Calculated properties

With rVV10, we obtain for Al1 Ga5 Te6 [Cm, no. 8] an E_form of -0.35 eV/atom.

With PBEsol, we obtain for Ge1 Ir1 Ru1 Si1 [P4mm, no. 99] an E_form of -0.36 eV/atom.

With r2SCAN, we obtain for Se1 Sn3 Te2 [C2/c, no. 15] an E_form of -0.30 eV/atom.

Calculations on Co5 Fe1 Te6 [R-3, no. 148] with r2SCAN yield an E_form of 0.12 eV/atom.

With OFR2, we obtain for Au1 In2 Nb1 [P4/mmm, no. 123] an E_form of -0.12 eV/atom.

With r²SCAN+D3(BJ), we obtain for S1 Se3 Sr4 [P4/mmm, no. 123] an E_form of -2.44 eV/atom.

With PBEsol, we obtain for Al1 Au1 Hf1 [P-6m2, no. 187] an E_form of -0.59 eV/atom.

Calculations on Al2 Ca1 La2 [Cmmm, no. 65] with rVV10 (remark: doubtful: it includes the strain energy of another functional's geometry) yield an E_form of -0.25 eV/atom.

With PBEsol, we obtain for MgSc2CSb [P4/mmm] an E_form of -0.66 eV/atom.

With vdW-DF2, we obtain for I1 Li6 N1 O5 [F-43m, no. 216] an E_form of -1.60 eV/atom.

Calculations on Na2CdZn3AlGaS8 [P1] with MACE-MPA-0 (machine-learned potential) yield an E_form of -0.92 eV/atom.

With HSE06, we obtain for Ir1 Ni1 [P4/mmm, no. 123] (remark: doubtful: it includes the strain energy of another functional's geometry) an E_form of 0.15 eV/atom.

With LDA, we obtain for PtRhCu10 [C2/m] an E_form of -0.01 eV/atom.

With SevenNet-l3i5 (machine-learned potential), we obtain for In2 S1 Se1 Te1 [Cc, no. 9] an E_form of -0.46 eV/atom.

Calculations on Al4 Nb1 W3 [Pm, no. 6] with MACE-MPA-0 (machine-learned potential) yield an E_form of -0.09 eV/atom.

With rev-vdW-DF2, we obtain for Al1 Au1 Se2 [P-4m2, no. 115] an E_form of -0.30 eV/atom.

Calculations on C6 Nb5 V1 [P-3m1, no. 164] with r²SCAN+rVV10 yield an E_form of -0.66 eV/atom.

With LDA, we obtain for Au1 F1 Rb2 [R-3m, no. 166] an E_form of -1.44 eV/atom.

With MACE-MPA-0 (machine-learned potential), we obtain for Mg2 Pb4 S3 Se3 [C2/m, no. 12] an E_form of -0.75 eV/atom.

Calculations on Ge1 Ir3 Mn3 Mo3 Si2 [Imm2, no. 44] with AM05 (remark: doubtful: it includes the strain energy of another functional's geometry) yield an E_form of -0.33 eV/atom.

Calculations on Ag3 Pt2 Y1 [Imm2, no. 44] with MS1 (remark: doubtful: it includes the strain energy of another functional's geometry) yield an E_form of -0.49 eV/atom.

With optB88-vdW, we obtain for MgY2Ag [P4/mmm] an E_form of -0.23 eV/atom.

Calculations on Na3BaCa2P2Sb [Amm2] with PBEsol yield an E_form of -0.78 eV/atom.

Calculations on Ba2SrCaSb2 [P-4m2] with HSE06 yield an E_form of -0.90 eV/atom.